{"compound": "La3P2", "space_group": "R-3m", "system": "(11-20) surface, 4.1 Å film", "method": "DFT-r2SCAN", "calculated bandgap [eV]": 0.00}
{"compound": "Ag2Sn", "space_group": "I4/mmm", "method": "DFT-r2SCAN", "a [Å]": 3.694, "c-axis lattice parameter [Å]": 8.757, "D_calc [g/cm3]": 9.293, "average nearest-neighbor distance [Å]": 2.888, "shortest interatomic distance [Å]": 2.888}
{"compound": "Cl6LiRbSn", "space_group": "P312, no. 149", "method": "DFT-r2SCAN", "volume per atom [Å^3/atom]": 29.9}
{"compound": "RuSi2Ti2", "space_group": "P4/mbm, no. 127", "method": "WC", "DOS near EF (about ±0.4 eV) [states/eV per atom]": 0.675}
{"compound": "(100) CdRb2SnTe4 surface", "space_group": "I-42m, no. 121", "system": "8.8 Å film", "method": "DFT-r2SCAN", "calculated bandgap [eV]": 1.68}
{"compound": "B2Nb3", "space_group": "P4/mbm, no. 127", "system": "iron incorporated on the niobium sublattice (Fe_Nb) (12-fold site), 1 in 18", "method": "DFT-PBEsol", "DOS near EF (about ±0.4 eV) [states/eV per atom]": 0.347, "spin polarisation of the electronic states near the Fermi level [%]": 7.49, "cell spin magnetic moment [μ_B]": 1.823, "maximum site-projected spin moment [μ_B]": 1.839}
{"compound": "C3OTi4", "space_group": "Cmmm, no. 65", "system": "neutral vacant oxygen site (Va_O), 32-atom cell", "method": "r2SCAN+D3(BJ)", "DOS near EF (about ±0.4 eV) [states/eV per atom]": 0.296}
{"compound": "Ti5Mn4Cu", "space_group": "P4/mmm", "system": "(101) surface, 11.6 Å film", "method": "DFT-PBEsol", "magnetic moment [μB/atom]": 0.32}